Calculated properties

According to LDA, a (0001) slab of hexagonal Cu-Sn compound Cu3Sn in P63/mmc, no. 194 (film thickness 4.2 Å) has an electron work function of 4.78 eV. At the PBE+rVV10L level, hexagonal-diamond Ge in P63/mmc shows a computed bandgap energy of 0.00 eV. According to SevenNet-l3i5 (machine-learned potential), a 2D form of monoclinic Ge2SSe in P21/m, no. 11 (1 layer thick) (remark: doubtful: it includes the strain energy of another functional's geometry) has a formation energy from the elements of -0.20 eV/atom. At the PBEsol level, a (110) slab of zinc-blende SiSn (8.6 Å film with H-terminated surfaces) (remark: doubtful: it includes the strain energy of another functional's geometry) shows an E_surf with the bulk solid and H2 molecules as reference states of 0.299 J m⁻². At the r2SCAN level, rhombohedral Cs4NaLiCo2F12 in R3m, no. 160 shows a magnetic moment of 0.40 μB per atom. Experimentally, ScN (Fm-3m) has a formation enthalpy of -75 kcal/mol (298 K). At the PBEsol level, zinc-blende ScN shows a formation energy from the elements of -1.70 eV/atom. According to PBE+D3(BJ), Sb substituting for Te in TaMoSe3Te in P3m1 (1 in 4) has a lattice parameter a of 3.344 Å, a cell length c of 13.15 Å, an avg. dopant–NN distance (3 neighbors) of 2.939 Å and a relative change in volume per atom of -1.440 %. At the PBE level, neutral antisite Ti on the S sublattice (Ti_{S}) in hexagonal titanium sulfide TiS in P-6m2, no. 187 (36-site supercell, μ_Ti at the Ti-rich limit) (remark: doubtful: it includes the strain energy of another functional's geometry) shows a ΔEf of 2.95 eV. At the PBE+D4 level, the (11-20) surface of CuZnSSe in P3m1 (7.6 Å film) shows an electron work function of 5.71 eV. According to SCAN, a neutral vacant Hg site (Va_{Hg}) in cubic Ba-Hg compound BaHg in Pm-3m, no. 221 (32-site supercell, μ_Ba at the Ba-rich limit) (remark: doubtful: it includes the strain energy of another functional's geometry) has a ΔEf of -0.03 eV. According to PBE, rhombohedral zirconium tungsten titanium carbide Zr3WTiC5 in R3m, no. 160 has a formation energy from the elements of -0.71 eV/atom. At the PBEsol level, a (010) slab of orthorhombic magnesium zinc selenide MgZn2Se3 in Imm2, no. 44 (film thickness 12.2 Å) shows a computed lowest direct bandgap of 1.960 eV.